| Compound | Case | Method | Remark | Result |
|---|---|---|---|---|
| trifluoroacetylacetone (enol) adsorbed on β-Si3N4(0001) with 6.0 NH2 and 6.0 NH per nm² | coverage 0.67 per nm², reacted: split into C5H4O2F3 (unbound) and H (on N), 1 O-H bond opened | ωB97M-V//r2SCAN+rVV10 | not checked against measurements; other products may be lower | reactive adsorption energy relative to the gas-phase molecule (negative = exothermic) -0.92 eV |
| aqueous cleavage of the B-N bond of B(NH2)(OH)-NHB(NH2)2 (a cluster model of boron nitride) by HF2⁻ | with 3 extra explicit water molecules and 1 M etchant, via an associative route | PBE0-D3(BJ)/SMD//B3LYP-D4 | this method missed its lab check | free energy of the B–N bond-breaking transition state TS4 relative to the isolated reactants at 25 °C 36.0 kJ/mol; ΔG of the product complex vs. separated reactants (25 °C) -30.7 kJ/mol |
| bond scission of adsorbed SiH3CH3 that gives CH3* and SiH3* on the Si-terminated (10-12) surface of NbSi2 | - | rev-vdW-DF2 | - | breaking C-Si bond distance at the TS 2.25 Å; transition-state imaginary-mode wavenumber with immobile slab atoms, sign dropped 348 1/cm; transition-state net Bader charge of the adsorbate -0.64 e; ZPE difference between transition state and initial state -0.05 eV |
| charge-compensated Ca-doped tetragonal HfO2 (P42/nmc) with Ca on 6.25% of cation sites and vacancies on 3.12% of O sites | epitaxially strained to the (111) plane of the polar phase at 0% biaxial strain, in its own lowest-energy orientation, single Hf30Ca2O62 SQS | r2SCAN+rVV10 | the tetragonal cell is distorted, and is tetragonal only on average | ρ 9.956 g cm⁻³; effective polar phonon frequency 256 1/cm |
| a-InGaZnO (In:Ga:Zn = 2:1:1) | Zn atom (bonded to 3 O; to 4 O without the defect; 2.35 Å from the defect) at an O vacancy holding one H (charge -1; as H on metal; the missing O was bonded to 2 In and 2 Zn; nearest metals Zn at 1.5 Å, In at 2.1 Å, In at 2.2 Å, Zn at 2.4 Å and In at 3.4 Å) | r²SCAN | not checked against measurements; a learned potential made the glass; it may ionize in a larger cell; metals trap two of the electrons, and in HSE06 such forms are almost never as stable as charge +1; without the cell's charged background, about 0.2 eV higher per unit of positive charge; with the core hole its sign may differ | initial-state zinc 1s core-electron binding energy minus its mean value in the film without defects 1.07 eV; defect-induced initial-state shift in the Zn 1s binding energy of the same atom 0.88 eV |
| benzotriazole adsorbed on bare C54-TiSi2(001) | non-dissociative adsorption, θ = 0.64 nm⁻² | rev-vdW-DF2 | the thin slab distorts; the surface is metastable, as it has a lower form | minimum N-Ti distance between adsorbate N and surface Ti 2.16 Å |
| dissociation of [CdF(H2O)5]⁺ into [CdF(OH)(H2O)3], H2O and H⁺ in water | - | LC-ωPBE-D3(BJ)/SMD//B3LYP-D4 with no outer waters and a literature proton hydration energy | the same calculation in ωB97M-V/SMD missed its lab check; the method's mean absolute error on like measurements is 4.1 log units; a structure keeps a stray imaginary mode | pKa value at 25 °C 11.7 |
| amorphous InGaZnO4 of low density (5.24 g/cm³) | O atom (neighbours Ga at 1.85 Å (which has 4 O), Zn at 1.98 Å (4 O), Zn at 2.00 Å (4 O), Zn at 2.29 Å (4 O); 2.15 Å from the defect) at an O vacancy (charge +2; the missing O was bonded to 1 Ga and 2 Zn; nearest metals Zn at 1.9 Å, Zn at 2.0 Å, Ga at 2.2 Å, Zn at 3.3 Å and Ga at 3.5 Å) | r²SCAN | not checked against measurements; a learned potential made the glass; without the cell's charged background, about 0.2 eV higher per unit of positive charge; with the core hole its sign may differ | initial-state oxygen 1s core-electron binding energy minus its mean value in the film without defects 0.81 eV; defect-induced initial-state shift in the O 1s binding energy of the same atom 1.17 eV |